Calculated properties

Formula  Space group  Functional  Remark  Result
B2 DyMg  -  r2SCAN  metallic, and in good metals electrons carry most of the heat  electronic thermal conductivity κe at room temperature estimated using the Wiedemann-Franz law 17 W/m·K; B/G ratio 1.95; longitudinal sound velocity vL 3.53 km s⁻¹; vt 1.95 km s⁻¹; Debye-averaged speed of sound 2.17 km s⁻¹; Debye temp. 215 K; minimum lattice thermal conductivity 0.46 W/m·K
InSbBr6  C2  r²SCAN+rVV10 shifted to the HSE06 gap  -  energy at which direct absorption first reaches 1 per micrometre 3.35 eV; calculated offset of the absorption onset above the band gap 0.40 eV; energy at which direct absorption first reaches 10 per micrometre 3.39 eV; absorption coefficient at 589 nm from direct transitions 0.00 per μm; maximum theoretical PV efficiency for a 0.5-micrometer-thick absorber (direct absorption only) 1.4 %
Cu6Zn6In  Immm  r2SCAN  -  imaginary part of the dielectric constant due to interband transitions at 0.5 eV 49; imaginary part of the dielectric constant due to interband transitions at 0.75 eV 75; imaginary part of the dielectric constant due to interband transitions at 1 eV 85; imaginary part of the dielectric constant due to interband transitions at 1.25 eV 69; imaginary part of the dielectric constant due to interband transitions at 1.5 eV 52; imaginary part of the dielectric constant due to interband transitions at 2 eV 25
CeCs2Hg2S5  P2/c  r²SCAN+rVV10  -  E_above_hull 9 meV/atom; atomisation energy per atom 3.51 eV atom⁻¹; mass density 5.38 g/cc; formation energy with SOC -1.239 eV atom⁻¹
CaIn6Mg  P4/mmm  r2SCAN  -  ratio of absorption cross-section to particle volume for a small sphere suspended in water at wavelengths of 400 to 700 nm 7.6 μm²/μm³; ratio of absorption cross-section to particle volume for a small sphere suspended in water at wavelengths of 700 to 1350 nm 1.4 μm²/μm³
C8H8Cl2CuN4O8  C2/c  r²SCAN+rVV10  -  3d-projected electron count per Cu site in the occupied bands 9.3; occupied Cu 3d band center relative to the valence band maximum -2.06 eV; 2p-projected electron count per C site in the occupied bands 2.6; occupied C 2p band center relative to the valence band maximum -5.37 eV; 2p-projected electron count per O site in the occupied bands 4.7; occupied O 2p band center relative to the valence band maximum -3.26 eV
CaCs3F7  Cm  HSE06  -  calculated energy gap 2.87 eV
Na2TlAsCl6  R3  r²SCAN+rVV10  -  6s-projected electron count per Tl site in the occupied bands 1.9; occupied Tl 6s band center relative to the valence band maximum -3.34 eV; 6p-projected electron count per Tl site in the occupied bands 0.7; 4s-projected electron count per As site in the occupied bands 2.0; occupied As 4s band center relative to the valence band maximum -9.37 eV; 4p-projected electron count per As site in the occupied bands 2.2